DFT results

formula, space group, theory, result
La3Pt2Si3, Cmcm, r2SCAN, volume 23 Å³/atom
Zr5SiSb2, I4/mcm, r2SCAN, resistivity times mean free path along worst axis 31.1 ×10⁻¹⁶ Ω m²
LaYSe2, R-3m, r²SCAN+rVV10, shear modulus 36.3 GPa; Young's modulus 94.8 GPa; Poisson ratio 0.30; density 6.22 g/cm³; hydrostatic bulk modulus 80.9 GPa; universal anisotropy index 4.2
Mn2ZrAl, Fm-3m, r2SCAN, plasma frequency 4.97 eV; rms Fermi velocity 4.48 ×10⁵ m/s; resistivity times mean free path 9.23 ×10⁻¹⁶ Ω m²; spin polarisation of current 4 %
HfZrP2, P-3m1, r2SCAN, field gradient Vzz (Hf) -8.43 ×10²¹ V/m²; field gradient's asymmetry (Hf) 0.00; quadrupole coupling size (Hf) 687 MHz; highest NQR line (Hf) 147 MHz; field gradient Vzz (Zr) -3.07 ×10²¹ V/m²; field gradient's asymmetry (Zr) 0.00
SrPt2Zn2, I4/mmm, r2SCAN, plasma frequency 3.83 eV; rms Fermi velocity 5.62 ×10⁵ m/s; resistivity times mean free path 23.3 ×10⁻¹⁶ Ω m²; lowest plasma frequency 3.73 eV; highest plasma frequency 3.88 eV; resistivity times mean free path along best axis 20.5 ×10⁻¹⁶ Ω m²
BiGaTeO6, P-31c, r²SCAN shifted to the HSE06 gap, refractive index at long wavelengths 2.09; electronic permittivity 4.39; refractive index at 589 nm 2.16; birefringence at long wavelengths 0.006; birefringence at 589 nm 0.010; Abbe number 24
Ba2CrTaS6, Fm-3m, r2SCAN, distance to the next valence band of its spin 0.00 eV
LaMg2PtAu, I4mm, r2SCAN, width of hyperbolic range 0.00 eV; mean interband ε2 from 800 to 2500 nm 39
MgTiNiIr, F-43m, r2SCAN, plasma frequency 4.51 eV; rms Fermi velocity 4.17 ×10⁵ m/s; resistivity times mean free path 10.7 ×10⁻¹⁶ Ω m²; spin polarisation of current 21 %
ZrAgSn, P63mc, r2SCAN, formation energy -0.3 eV/atom
Zr7Ir3, P63mc, r2SCAN, states at the Fermi level 0.85 per eV per atom